First-principles data

| Compound | Case | Theory | Remark | Result |
|---|---|---|---|---|
| hexagonal GaN (P63mc) with Se substituting for 2.78% of the N atoms (1.2×10²¹ cm⁻³) | regularly spaced neutral dopants, constrained to the pristine r2SCAN cell, no SO coupling | TASK on r2SCAN geometries | not checked against measurements | n/N$_{D}$ 1 |
| reaction Ti(Cp)* → Ti* + (Cp)* on Si-terminated C54-TiSi2(111) | - | rev-vdW-DF2 | - | Ti–C distance in the transition state, breaking bond 2.70 Å; rigid-slab imaginary frequency at the first-order saddle point, given as a positive number 57 cm^-1; net adsorbate charge at the transition state from Bader analysis 0.50 e; ZPE correction to E$_{a}$,fwd -0.08 eV |